crystal	symmetry	system	theory	remark	formation energy [eV]
Ag2CuSnSe4	I-4, #82	neutral silver self-interstitial (Ag_i), 32-atom cell, chemical potentials of the pure elements	HSE06 hybrid DFT	doubtful: it includes the strain energy of another functional's geometry	-0.22
FrNiBr3	P63/mmc	neutral Ni vacancy, 30-atom cell, from the pure elements	HSE06 hybrid DFT	doubtful: it includes the strain energy of another functional's geometry	5.29
VMnCo4Ga2	R-3m	neutral Co-on-V antisite, 32-atom cell, from the pure elements	PET-OMat-S (machine-learned potential)	-	1.01
Mg2Ir3Zn3	Amm2, #38	neutral interstitial nitrogen atom (N_i), 24-atom cell, chemical potentials of the pure elements	r²SCAN-L	doubtful: it includes the strain energy of another functional's geometry	0.69